Compound  Symmetry  Functional  Long-wavelength refractive index  Electronic contribution to the dielectric constant  Optical constant n at 589 nm  Absorption threshold for vertical transitions at α = 1 μm⁻¹ [eV]  Calculated blueshift of the absorption onset from the bandgap [eV]  Absorption threshold for vertical transitions at α = 10 μm⁻¹ [eV]
NaCaMnH6  F-43m  r2SCAN shifted to the HSE06 gap  1.85  3.44  1.90  3.80  1.13  5.47